With r2SCAN, we obtain for a neutral H interstitial in TaWS3Se [Pm] (24-atom cell, from the pure elements) (remark: doubtful: it includes the strain energy of another functional's geometry) a formation enthalpy of -0.20 eV.

With PBEsol, we obtain for a neutral W vacancy (next to 4 Nb, 2 Ta and 2 W) in TaNb2W5 [I4/mmm] (32-atom cell, from the pure elements) a formation enthalpy of 3.59 eV.

Calculations on a neutral Se vacancy (next to 6 La) in CaLa3Se4 [Pm-3m] (32-atom cell) with HSE06 yield a N(E) within ~0.4 eV of E_F of 0.407 states/eV per atom.

With r²SCAN+D3(BJ), we obtain for the (001) surface of Cu8Sn [I4/mmm] (7.4 Å film) (remark: doubtful: the k-mesh, or the interpolation on it, may be too coarse) an electron work function of 4.55 eV.

Calculations on CaBa [P4/nmm] with LDA yield a N(E) within ~0.2 eV of E_F of 1.074 states/eV per atom and an average Fermi velocity of 2.411 10⁵ m/s.

With optB88-vdW, we obtain for a V(Ca)⁰ center in La3CaTe4 [Cmmm] (32-atom cell, from the pure elements) (remark: doubtful: it includes the strain energy of another functional's geometry) a formation enthalpy of 1.49 eV.

With HSE06, we obtain for the (10-10) surface of Sn2Al3CoSc3 [P-62m] (18.0 Å film) a computed E_g of 0.00 eV.

Calculations on AlIrF6 [R-3] with HSE06 yield a computed E_g of 4.46 eV.

With r2SCAN, we obtain for an As(P) center in Au2RbPSe4 [I222] (1 in 4) a lattice parameter a of 6.457 Å, a unit-cell parameter b of 8.338 Å, a c of 8.898 Å, an average distance from the impurity site to the 4 nearest atoms of 2.365 Å and a ΔV/V (per-atom volumes) of 0.854 %.

Calculations on the (10-10) surface of Mg3Y3IrZn2 [P-62m] (18.5 Å film) with r2SCAN yield an average distance from each atom to its closest neighbor of 2.806 Å, a slab thickness between the outermost nuclei of 17.30 Å and a shortest nearest-neighbor distance of 2.686 Å.

With PBEsol, we obtain for a N(i)⁰ center in Mo3Zr3N4 [R32] (40-atom cell) a N(E) within ~0.4 eV of E_F of 0.491 states/eV per atom.

Calculations on a Mn(Ru) center (site 6 of 6) in Co3IrRu3 [P3m1] (16.7% Mn) with AM05 yield a N(E) within ~0.4 eV of E_F of 1.112 states/eV per atom, a spin polarisation in the vicinity of the Fermi level of -9.78 %, a M_tot per cell of 8.04 μ_B and a largest local magnetic moment (spin contribution) of 1.677 μ_B.

With PET-OMAD-S (machine-learned potential), we obtain for W4TiHf3As8 [Cm] a G_H of 81.68 GPa, a VRH-averaged elastic modulus E of 206.9 GPa, a max. Γ phonon freq. (computed cell) of 294.5 cm^-1, a TiWAs2–HfWAs2 mixing energy (Pmc21 endmembers as reference) of 6.380 meV per atom, a Poisson's ratio (Voigt–Reuss–Hill average) of 0.267 and a longitudinal sound velocity v_l (polycrystalline) of 4.731 km s⁻¹.

Calculations on the (10-10) surface of TiNb2Ru3 [P-3m1] (3.8 Å film) with PBEsol yield an electron work function of 4.05 eV.

With PBEsol, we obtain for BiY2O2 [I4/mmm] a N(E) within ~0.4 eV of E_F of 0.119 states/eV per atom.

With PBEsol, we obtain for a vanadium dopant on a Si site (site 5 of 5) in 15R-SiC (1 in 35) a substitution energy of 2.50 eV.